DFT results

At the AM05 level, C(N) (next to 2 Sc and 4 Y) in Y₃Sc₂InN₆ (space group P2/m) (1-in-12 replacement) (remark: doubtful) shows a total magnetization of the cell of 0.109 μ_B and a max. atomic spin moment ms of 0.040 μ_B. According to LDA, the (010) facet of Ga₄N₃As (space group Cm) (slab thickness = 6.7 Å) has an EA of 4.46 eV. According to r2SCAN, spinel CdIn2O4 (space group Fd-3m) has a Hill-averaged shear modulus GH of 47.63 GPa, a Young's modulus (Voigt–Reuss–Hill average) of 129.0 GPa, an elastic stiffness coefficient c11 of 188.4 GPa, an elastic stiffness coefficient c12 of 127.3 GPa, an elastic stiffness coefficient c44 of 64.14 GPa and a ν (Hill average) of 0.354. At the PBEsol level, the (001) facet of ZrNbSb (space group I4/mmm) (slab thickness = 22.3 Å) shows a surface energy γ of 1.11 J/m2. According to PBEsol, the (112̄0) facet of CaNiSi₂ (space group P6₃/mmc) (slab thickness = 9.6 Å) has a surface energy γ of 1.24 J/m2. According to r2SCAN+D3(BJ), a sheet of KPb2C2O6F (space group P63/mmc) (2 layers) has a VBM depth below vacuum of 5.48 eV. At the BLYP level, the (110) facet of Co₃Cu₄ (space group Imm2) (slab thickness = 10.1 Å) shows a work function of 4.49 eV. At the r2SCAN level, the (100) facet of LaAgSb₂ (space group P4/nmm) (slab thickness = 4.4 Å) shows a nearest-neighbor distance averaged over all atoms of 2.939 Å, an extent of the slab's atomic coordinates along the surface normal of 3.853 Å and a minimum interatomic distance of 2.814 Å.